VPdAu2 in P21/m
functional: DFT-r2SCAN
V 3d orbital occupancy per atom: 3.8
occupied V 3d band center relative to the Fermi level: -1.63 eV
Pd 4d orbital occupancy per atom: 9.3
occupied Pd 4d band center relative to the Fermi level: -2.96 eV
Au 5d orbital occupancy per atom: 9.7
occupied Au 5d band center relative to the Fermi level: -4.73 eV

Nb4AlSb2 in I4/mcm
functional: DFT-r2SCAN
Sb 5p orbital occupancy per atom: 3.4
occupied Sb 5p band center relative to the Fermi level: -3.41 eV

C6H5BrN2 in P21/c
functional: r2SCAN+rVV10
Br 4p orbital occupancy per atom: 5.7
centroid of the occupied Br 4p PDOS (E_VBM = 0): -0.33 eV

Rh6CuGa5 in Cmmm
functional: DFT-r2SCAN
Ga 4p orbital occupancy per atom: 2.1
occupied Ga 4p band center relative to the Fermi level: -4.47 eV

AgCoSe4 in P2/m
functional: DFT-r2SCAN
Co 3d orbital occupancy per atom: 7.7
occupied Co 3d band center relative to the Fermi level: -2.00 eV
Ag 4d orbital occupancy per atom: 9.5
occupied Ag 4d band center relative to the Fermi level: -5.01 eV
Se 4p orbital occupancy per atom: 4.3
occupied Se 4p band center relative to the Fermi level: -3.45 eV

Ni2NbAl in P63/mmc
functional: DFT-r2SCAN
Ni 3d orbital occupancy per atom: 8.8
occupied Ni 3d band center relative to the Fermi level: -2.55 eV
Nb 4d orbital occupancy per atom: 4.3
occupied Nb 4d band center relative to the Fermi level: -2.81 eV
Al 3p orbital occupancy per atom: 2.5
occupied Al 3p band center relative to the Fermi level: -3.42 eV

Ni2Zn13 in P-1
functional: DFT-r2SCAN
Ni 3d orbital occupancy per atom: 9.1
occupied Ni 3d band center relative to the Fermi level: -1.76 eV
Zn 3d orbital occupancy per atom: 10
occupied Zn 3d band center relative to the Fermi level: -7.76 eV

SrCaCuF6 in C2/c
functional: r2SCAN+U
Cu 3d orbital occupancy per atom: 9.1
centroid of the occupied Cu 3d PDOS (E_VBM = 0): -2.99 eV
F 2p orbital occupancy per atom: 5.8
centroid of the occupied F 2p PDOS (E_VBM = 0): -2.71 eV

FePt3 in C2/m
functional: DFT-r2SCAN
Fe 3d orbital occupancy per atom: 6.4
occupied Fe 3d band center relative to the Fermi level: -3.78 eV
Pt 5d orbital occupancy per atom: 9.0
occupied Pt 5d band center relative to the Fermi level: -3.60 eV

C15H15N3O3S in P-1
functional: r2SCAN+rVV10
N 2p orbital occupancy per atom: 4.0
centroid of the occupied N 2p PDOS (E_VBM = 0): -4.49 eV
S 3p orbital occupancy per atom: 1.9
centroid of the occupied S 3p PDOS (E_VBM = 0): -7.15 eV

BaSrAg3 in Cmcm
functional: DFT-r2SCAN
Ba 5p orbital occupancy per atom: 6.0
occupied Ba 5p band center relative to the Fermi level: -14.20 eV
Ag 4d orbital occupancy per atom: 9.9
occupied Ag 4d band center relative to the Fermi level: -4.93 eV

GdYAg2O4 in P-3m1
functional: DFT-r2SCAN
Y 4d orbital occupancy per atom: 1.2
centroid of the occupied Y 4d PDOS (E_VBM = 0): -2.76 eV
O 2p orbital occupancy per atom: 5.0
centroid of the occupied O 2p PDOS (E_VBM = 0): -2.37 eV

YPd2Ga4 in Pnma
functional: DFT-r2SCAN
Ga 4p orbital occupancy per atom: 2.1
occupied Ga 4p band center relative to the Fermi level: -3.40 eV

Li2TlPSe4 in I-42m
functional: r2SCAN+rVV10
Tl 6s orbital occupancy per atom: 1.9
centroid of the occupied Tl 6s PDOS (E_VBM = 0): -4.15 eV
Tl 6p orbital occupancy per atom: 1.1
P 3p orbital occupancy per atom: 2.9
Se 4p orbital occupancy per atom: 4.6
centroid of the occupied Se 4p PDOS (E_VBM = 0): -2.43 eV

La3CuSn2 in Pnma
functional: DFT-r2SCAN
La 5d orbital occupancy per atom: 2.1
occupied La 5d band center relative to the Fermi level: -1.66 eV
La 4f orbital occupancy per atom: 0.1
occupied La 4f band center relative to the Fermi level: -1.29 eV
Cu 3d orbital occupancy per atom: 9.7
occupied Cu 3d band center relative to the Fermi level: -3.16 eV

LaNbB4 in P6/mmm
functional: DFT-r2SCAN
B 2p orbital occupancy per atom: 2.4
occupied B 2p band center relative to the Fermi level: -4.54 eV